Simulation summary

Within HSE06, the (10-10) surface of RbNiBr3 (P63/mmc) (12.5 Å film) (remark: not the ground state) is found to have an average nearest-neighbour interatomic distance of 2.763 Å, a distance between the top and bottom atomic planes of the slab of 10.51 Å and a smallest interatomic separation of 2.534 Å. Within r2SCAN, ScNbB3(001) (Cmcm) (7.8 Å thin film) is found to have an average nearest-neighbour interatomic distance of 2.025 Å, a distance between the top and bottom atomic planes of the slab of 6.551 Å and a smallest interatomic separation of 1.717 Å. ZrTi2Mn(110) (P4/mmm) (6.4 Å thin film) was studied in r2SCAN, where its average nearest-neighbour interatomic distance equals 2.596 Å, its distance between the top and bottom atomic planes of the slab equals 4.294 Å and its smallest interatomic separation equals 2.449 Å. Ba2HoNbO6(110) (Fm-3m) (11.9 Å thin film) was studied in PBEsol, where its average nearest-neighbour interatomic distance equals 2.143 Å, its distance between the top and bottom atomic planes of the slab equals 11.24 Å and its smallest interatomic separation equals 1.833 Å. CsRhSe2(11-20) (R3m) (3.9 Å thin film) was studied in r2SCAN, where its average nearest-neighbour interatomic distance equals 2.696 Å, its distance between the top and bottom atomic planes of the slab equals 3.405 Å and its smallest interatomic separation equals 2.391 Å. Within HSE06+D3, a sheet of SbAsTe3 (C2/m) (1 layer) is found to have an average nearest-neighbour interatomic distance of 2.775 Å, a geometric thickness (center to center of the outermost atoms) of 6.197 Å, a lattice parameter along the a axis of 4.111 Å and a cell parameter along the b axis of 10.51 Å. A (110) surface slab of MgY2Sc (thickness of about 7 Å, with substitution of the outermost Mg by Al) was studied in PBEsol, where its average nearest-neighbour interatomic distance equals 3.124 Å, its geometric thickness (center to center of the outermost atoms) equals 4.932 Å and its nearest-neighbour separation between a substitutional atom and the host film equals 3.091 Å. TiNi2CuAl2(010) (Amm2) (4.2 Å thin film) was studied in r2SCAN, where its average nearest-neighbour interatomic distance equals 2.452 Å, its distance between the top and bottom atomic planes of the slab equals 2.405 Å and its smallest interatomic separation equals 2.389 Å.